Crystal & Symmetry & System & Method & Remark & Result \\
\hline
tBuOH adsorbed on bare NiSi(010), in the setting Pnma, whose b is the shortest axis & - & coverage 0.89 per nm², intact & r2SCAN+rVV10 & the thin slab distorts; the surface is metastable, as it has a lower form & shortest O_ads–Si_surf bond distance 1.83 Å; largest change in d(C–O) from the free to the adsorbed molecule 0.077 Å; largest change in d(O–H) from the free to the adsorbed molecule 0.041 Å; largest change in C-C bond length on adsorption -0.012 Å \\
hexagonal gallium(III) nitride & - & F-for-N substitution, M$_{tot}$ = 1 μ_B at q = +1, M$_{tot}$ = 0 μ_B at q = 0 & DFT-r2SCAN & one charge is never the lowest (negative U); such values missed their lab check & FWHM at 0 K of the luminescence from hole capture by a centre of charge 0 0.42 eV \\
neodymium-doped HfO$_2$ in the polar Pca2_1 phase, Nd on 6.25% of cation sites with compensating V_O on 1.56% of O sites & - & fully relaxed, one Hf$_{30}$Nd$_2$O$_{63}$ SQS, uniform switching through the tetragonal P4_2/nmc structure & HSE06 on r2SCAN+rVV10 geometries & the tetragonal structure is distorted; 4f levels left out & calculated bandgap (at the transition state) 5.90 eV \\
Cu_4 supported on Si(100)(2×1)-Cl, two Cl per dimer (one on each dimer atom) & - & without surface reaction & rev-vdW-DF2 & the same calculation in r2SCAN+rVV10 missed its lab check; an atom lies within the surface; rests on an intact structure that is metastable against reacting with the surface; the flat form isn't level & energy of the heaped or upright form less the flat-lying form -0.15 eV \\
carbon (C) & Fd$\bar{3}$m & Shockley partial with its Burgers vector at 30° to the dislocation line, Burgers vector 1/6⟨112⟩, line along ⟨110⟩, glide plane (111), core structure: glide set, with its core atoms paired along the line, dipole array with cores 11 Å apart & HSE06 on r2SCAN geometries & this method missed its lab check & energy of the highest occupied state above the bulk valence band maximum, for a bulk band gap of 5.29 eV 0.07 eV; lowest unoccupied level relative to the bulk VBM (bulk band gap 5.29 eV) 5.12 eV \\
amorphous In-Ga-Zn-O (In:Ga:Zn = 2:3:1) & - & Ga atom (bonded to 4 O; 3.56 Å from the defect) at interstitial H (charge -1; as a hydroxyl; nearest metals Zn at 2.5 Å, Ga at 2.5 Å, Ga at 2.6 Å, Ga at 2.8 Å and Ga at 3.2 Å) & DFT-r2SCAN & not checked against measurements; a learned potential made the glass; metals trap two of the electrons, and in HSE06 such forms are almost never as stable as charge +1; without the cell's charged background, about 0.2 eV higher per unit of positive charge; with the core hole its sign may differ & initial-state Ga 1s core-level binding energy shift relative to the Ga average in the defect-free film 0.19 eV; initial-state chemical shift of the Ga 1s XPS binding energy from the same atom's defect-free value 0.05 eV \\
alpha-cobalt & - & substitutional Nb & RPBE & - & site-projected magnetic moment at the solute, μ$_{solute}$ -0.6 Bohr magnetons; ΔM$_{tot}$ (defective minus pristine cell) -4.9 Bohr magnetons \\
NMe3 adsorbed on β-Si3N4(0001) with 6.0 NH2 and 6.0 NH per nm² & - & molecular adsorbate, areal density 0.67 nm⁻² & RPBE-D3//r2SCAN+rVV10 & not checked against measurements & adsorption energy (negative if bound) -0.40 eV \\
short-circuited Pd(001)/PbTiO$_3$(001)/Pd(001) capacitor with a tetragonal P4mm film & - & 17 cation planes thick, ending in PbO, fcc Pd strained to fit the film, abrupt single-domain model, planes counted from the interface that the polarization points away from & r2SCAN+rVV10 & not checked against measurements & DOS(E$_F$) of cation plane 1 0.28 per eV per cation; DOS(E$_F$) of cation plane 2 0.055 per eV per cation; DOS(E$_F$) of cation plane 3 0.018 per eV per cation; DOS(E$_F$) of cation plane 4 0.0031 per eV per cation; DOS(E$_F$) of cation plane 5 0.00091 per eV per cation; DOS(E$_F$) of cation plane 6 0.00015 per eV per cation \\
a free-standing (011) film of 6 cation layers cut from polar orthorhombic (Pca21) ZrO2 & - & polar axis c, with 3 H2O taken up on each face and 1 × (H⁺ taken off on the positive face and H⁺ added on the negative face) per 38 Å² cell & HSE06 on r2SCAN+rVV10 geometries & not checked against measurements & surface energy γ (mean of both faces, relative to the crystal and free H2O at 0 K) -0.03 J m-2; E$_{rel}$ w.r.t. monoclinic P21/c bulk and H$_2$O(g) at 0 K 49.6 meV per cation; bulk energy difference ΔE, parent phase minus monoclinic (P21/c) phase 62.7 meV per cation \\
rutile stannic oxide & P4$_2$/mnm & Si-for-O substitution & DFT-r2SCAN & - & Q$_{Bader}$(Si), q = +6 3.30 e; Q$_{Bader}$(Si), q = +4 3.29 e \\
Cl in place of one Zr atom 4.6 Å below the Si-terminated ZrSi2(021) surface & - & axes c < a < b, Cl relaxes off the site & BEEF-vdW on rescaled rev-vdW-DF2 geometries & the same calculation in rev-vdW-DF2 missed its lab check on pure metals & energy to replace one zirconium atom with chlorine, referred to gaseous HCl less half a molecule of H$_2$ and to solid zirconium 5.61 eV \\
wurtzite GaN with Li on 2.08% of the cation sites and Zr on 4.17% of the cation sites & - & stress-free, one quasi-random Ga45Zr2LiN48 cell, single domain & DFT-PBEsol & not checked against measurements & e$_{33}$ 0.92 C m⁻²; e$_{31}$ -0.45 C m⁻²; e$_{15}$ -0.29 C m⁻²; e$_{31}$,f -0.72 C m⁻² \\
TiN(100) (clean surface) & - & CF3C2H4SH adsorbed, 1.16 nm² supercell & r2SCAN+rVV10 & - & change in the surface-normal dipole moment per cell on adsorption, positive if its positive end is on the vacuum side 0.25 e Å; adsorption-induced work function change -0.41 eV; vibrational zero-point term in the adsorption energy 0.02 eV; harmonic ΔS of adsorption at 250 °C and 1 bar -185 J/(mol K) \\
gaseous BMe(OMe)2 & - & name: dimethoxy(methyl)borane & ωB97M-V//ωB97X-D3(BJ) & - & O 2p character of the vertically ionized orbital 77 %; H 1s character of the vertically ionized orbital 15 %; C 2p character of the vertically ionized orbital 7 %; rms radius of the orbital vacated by ionization without geometry relaxation 1.8 Å \\
LaNi$_4$B & P6/mmm & relaxed using the r2SCAN functional & DFT-PBEsol & - & ballistic-limit conductance per cross-sectional area, current crossing the (0001) plane 0.659 ×10¹⁵ S/m²; ballistic-limit conductance per cross-sectional area, current crossing the (10$\bar{1}$0) plane 0.305 ×10¹⁵ S/m²; ballistic-limit conductance per cross-sectional area, current crossing the (11$\bar{2}$0) plane 0.305 ×10¹⁵ S/m²; ballistic-limit conductance per cross-sectional area, current crossing the (10$\bar{1}$1) plane 0.451 ×10¹⁵ S/m² \\
T-phase (P42/nmc) HfO$_2$ (110) film with 5 layers of metal ions and vacuum on both sides & - & pristine surface, fixed symmetry, indexed using lattice parameters 3.6, 3.6 and 5.2 Å & one-shot HSE06 on r2SCAN+rVV10 orbitals and geometries & not checked against measurements; keeps its phase only while its symmetry is held & surface energy γ (mean of both faces) 1.95 J m-2; relative energy with the bulk monoclinic (P21/c) phase set to zero 789.6 meV per cation \\
amorphous In-Ga-Zn-O (In:Ga:Zn = 3:1:1) & - & In atom (bonded to 4 O at 2.01 to 2.13 Å), non-defective cell, melt-quench realization 2 & DFT-r2SCAN & such values missed their lab check, which had only other elements; a learned potential made the glass & ¹¹⁵In NQCC (C_Q) 199 MHz; quadrupolar asymmetry parameter η$_Q$ 0.71 \\
amorphous In-Ga-O with In:Ga = 3:1 & - & Ga atom (bonded to 5 O at 1.82 to 2.06 Å), non-defective cell, melt-quench realization 2 & HSE06 on r2SCAN geometries & such values missed their lab check; a learned potential made the glass & nuclear quadrupole coupling constant C_Q of ⁷¹Ga -18.1 MHz \\
wurtzite aluminum nitride & - & Ta-for-Al substitution, charge state 0, 2 unpaired spins, defect concentration 1e20 cm⁻³ & PBEsol (partly with r2SCAN force constants) + T-matrix and Boltzmann transport & the same calculation in r2SCAN missed its lab check; leaves out scattering by the defect's spin or reorientation & average inverse relaxation time for phonon-defect scattering at 2 THz (mass term only) 8.6 ns⁻¹; average inverse relaxation time for phonon-defect scattering at 3 THz (mass term only) 170 ns⁻¹; average inverse relaxation time for phonon-defect scattering at 4 THz (mass term only) 430 ns⁻¹; average inverse relaxation time for phonon-defect scattering at 6 THz (mass term only) 73 ns⁻¹; average inverse relaxation time for phonon-defect scattering at 8 THz (mass term only) 65 ns⁻¹; average inverse relaxation time for phonon-defect scattering at 12 THz (mass term only) 72 ns⁻¹ \\
germanium (Ge) & Fd$\bar{3}$m & gold interstitial at a coherent twin boundary (CTB) lying on (111), q = +1, with respect to the lowest-energy site in the bulk & HSE06 on r2SCAN geometries (VASP) & not checked against measurements; the reference site may not be converged & site energy ΔE for 6-fold Ge coordination, 1.6 Å from the central plane of the planar defect -0.100 eV \\
hexafluorobutadiene adsorbed on θ-TaN(0001), with a full layer of NH in the places of the next N & - & molecular adsorbate, areal density 1.12 nm⁻² & rev-vdW-DF2 & not checked against measurements; an idealized termination & adsorption energy (negative if bound) -0.35 eV \\
gas-phase ion-pair formation e⁻ + PtMe3(OH) → PtMe3⁺ + OH⁻ + e⁻ & - & - & CCSD(T)//ωB97X-D3(BJ) & not checked against measurements & 0 K thermochemical threshold energy 7.91 eV \\
Al$_{0.75}$Sc$_{0.25}$N with 18.8% cation-site Si doping compensated by 6.25% cation-site vacancies in the layered-hexagonal (h-BN-type) phase, layers held planar & - & fully relaxed, single Al$_{24}$Sc$_{12}$Si$_9$N$_{48}$ SQS & r2SCAN+rVV10 & - & effective coordination number around N 3.9; average first-shell bond length of N 1.933 Å \\